DFT results

HfTaNb2S8 (C2/m) / rev-vdW-DF2 / mean density of states in a window of roughly ±0.4 eV centred on E<sub>F</sub> 0.376 states/eV per atom
NbCo3Al2 (P4/mmm) / DFT-PBEsol / C<sub>33</sub> 325.4 GPa / C<sub>44</sub> 136.4 GPa / ν<sub>H</sub> 0.267 / longitudinal wave velocity of the polycrystalline aggregate 6.927 km s⁻¹ / polycrystalline transverse sound velocity 3.904 km s⁻¹ / Debye temperature (elastic) 564.1 K
NiB (I41/amd), (110) surface, 4.1 Å film / TM (remark: doubtful: it includes the strain energy of another functional's geometry) / surface energy γ 2.15 J/m^2
U3Si (I4/mcm), (101) surface, 4.8 Å film / DFT (r2SCAN) / surface energy γ 1.68 J/m^2
orthorhombic ordered W<sub>0.5</sub>Mo<sub>0.5</sub>Te<sub>2</sub> (Cmm2, No. 35), ultrathin sheet, 3-layer / DFT (LDA) / E<sub>vac</sub> − E<sub>VBM</sub> 5.09 eV
orthorhombic ordered PbS<sub>0.5</sub>Se<sub>0.5</sub> (Pmmm, No. 47), neutral antisite Se on the Pb sublattice (next to 6 Se), 24-atom host supercell / HSE03 (remark: doubtful) / net spin magnetic moment per cell 0.500 μB / largest local spin magnetic moment μ<sub>spin</sub> 0.186 μB
trigonal Co5 Ni3 Ru2 (P3m1, No. 156), Fe atom occupying a Co lattice site (next to 9 Co and 3 Ru), 20% Fe substitution / DFT (r2SCAN) (remark: doubtful) / net spin magnetic moment per cell 11.99 μB
tetragonal ordered SrSe<sub>0.8</sub>Te<sub>0.2</sub> (I4/m, No. 87) / DFT (LDA) / directionally averaged hole effective mass (harmonic mean) 0.387 mₑ
tetragonal Pt1 Rh4 Ti5 (101) (P4/mmm, No. 123), slab thickness = 11.4 Å / hybrid DFT (HSE06) / vacuum work function 3.87 eV
orthorhombic Ba<sub>2</sub>SiS<sub>4</sub> (barium thiosilicate) (Ama2, No. 40) / r2SCAN+D3(BJ) / theoretical largest E<sub>g</sub> near the Fermi energy 3.459 eV / theoretical energy separation between the highest filled and lowest empty states 3.459 eV
CaNi4AsP2 (P4/mmm), Se substituting for P, 1 in 8 / PET-OMat-S (machine-learned potential) / substitution energy E<sub>sub</sub> 0.63 eV
tetragonal Ba1 Ca1 Fe1 O6 Sr1 (I-4, No. 82) / DFT-PBEsol / largest local spin magnetic moment μ<sub>spin</sub> 2.251 μB
tetragonal As2 Cd1 Rb2 Sr1 (P-4m2, No. 115), neutral vacant Rb site, vs. pure elements, 24 atoms/cell / MS1 (remark: doubtful: it includes the strain energy of another functional's geometry) / defect formation enthalpy ΔH<sub>f</sub> 2.01 eV
MgMnF4 (C2/c), (110) surface, 9.2 Å film / DFT-PBEsol / net spin moment 0.83 Bohr magnetons per atom
Nb3W3Mo2 (Immm), (100) surface, 9.0 Å film / optPBE-vdW (remark: doubtful: it includes the strain energy of another functional's geometry) / surface energy γ 2.82 J/m^2
orthorhombic ordered Sn<sub>0.375</sub>Si<sub>0.125</sub>Ge<sub>0.5</sub> (Amm2, No. 38), neutral antisite Si on the Ge sublattice (site 2 of 3), 32-atom host supercell / DFT (r2SCAN) / mean density of states in a window of roughly ±0.4 eV centred on E<sub>F</sub> 0.070 states/eV per atom
triclinic ordered In<sub>0.625</sub>Ga<sub>0.375</sub>P<sub>0.625</sub>Sb<sub>0.375</sub> (P1, No. 1), Ru atom occupying a Ga lattice site (site 2 of 3), on 1 of 6 sublattice sites / SCAN0 (remark: doubtful) / net spin magnetic moment per cell 0.500 μB / largest local spin magnetic moment μ<sub>spin</sub> 0.250 μB
tetragonal Ba1 Cl1 H5 O3 (P4/nmm, No. 129), Lu atom occupying a Ba lattice site, on 1 of 4 sublattice sites / rVV10 / substitution energy E<sub>sub</sub> 3.23 eV
tetragonal N1 Sc2 Sn1 Ti1 (P4/mmm, No. 123), O atom occupying a N lattice site, on 1 of 6 sublattice sites / DFT-PBEsol / substitution energy E<sub>sub</sub> -1.60 eV
Na3GaH6 (Fm-3m) / DFT-PBEsol / arithmetic mean of the Voigt and Reuss shear moduli 8.28 GPa / Hill-averaged Young's modulus 22.82 GPa / C<sub>11</sub> 45.12 GPa / C<sub>12</sub> 24.37 GPa / C<sub>44</sub> 7.11 GPa / highest zone-center phonon frequency of the computed cell 1640 cm⁻¹
triclinic In1 Ru2 Zn11 (P1, No. 1), short dopant–dopant distance / DFT (r2SCAN) / mean density of states in a window of roughly ±0.4 eV centred on E<sub>F</sub> 0.353 states/eV per atom / pair interaction energy (negative = attractive) 0.041 eV
monoclinic Ag1 Au1 In6 Ni4 (P2/m, No. 10), neutral vacant Ni site (site 2 of 4), vs. pure elements, 36 atoms/cell / PET-OMat-S (machine-learned potential) / defect formation enthalpy ΔH<sub>f</sub> 0.69 eV
orthorhombic ordered PbSe<sub>0.5</sub>Te<sub>0.5</sub> (100) (Pmn2<sub>1</sub>, No. 31), slab thickness = 9.1 Å / DFT (r2SCAN) / E<sub>vac</sub> − E<sub>VBM</sub> 4.75 eV
rhombohedral SrGe<sub>2</sub> (strontium digermanide) (R-3m, No. 166) / DFT-PBEsol / formation enthalpy -0.52 eV per atom
anticotunnite lithia (001), slab thickness = 8.7 Å / DFT-PBEsol / theoretical lowest direct band-gap energy E<sub>dir</sub> 2.660 eV
tetragonal Al1 In2 Mg9 (P4/mmm, No. 123) / hybrid DFT (HSE06) / mean density of states in a window of roughly ±0.4 eV centred on E<sub>F</sub> 0.348 states/eV per atom
tetragonal Al3 Au1 Ru2 (110) (P4/mmm, No. 123), slab thickness = 6.5 Å / DFT-PBEsol / surface energy γ 1.94 J/m^2
orthorhombic ordered Pb<sub>4</sub>MgTe<sub>0.5</sub>S<sub>2.5</sub>Se<sub>2</sub> (Amm2, No. 38) / r2SCANh (remark: doubtful: it includes the strain energy of another functional's geometry) / ΔE<sub>mix</sub> vs. I4mm Pb<sub>4</sub>MgS<sub>3</sub>Se<sub>2</sub> and I4mm Pb<sub>4</sub>MgTe<sub>3</sub>Se<sub>2</sub> 26.74 meV per atom
rhombohedral S2 Sb2 Te1 (R3m, No. 160), ultrathin sheet, 2-layer / DFT (r2SCAN) / directionally averaged hole effective mass (harmonic mean) 0.714 mₑ
tetragonal Au14 Mg1 Mn1 (P4/mmm, No. 123), neutral antisite Mg on the Au sublattice (site 2 of 5), 32-atom host supercell / DFT (r2SCAN) / mean density of states in a window of roughly ±0.4 eV centred on E<sub>F</sub> 0.301 states/eV per atom / DOS spin polarization near E<sub>F</sub> -8.67 % / net spin magnetic moment per cell 9.256 μB / largest local spin magnetic moment μ<sub>spin</sub> 4.475 μB
triclinic Fe1 Mg1 O5 P1 (P1, No. 1), neutral H at an interstitial site, 32-atom host supercell / r2SCAN-L (remark: doubtful) / net spin magnetic moment per cell 0.302 μB / largest local spin magnetic moment μ<sub>spin</sub> 3.802 μB
Zn4STe3 (R3m) / DFT (r2SCAN) / a 4.208 angstrom / cell length c 41.10 angstrom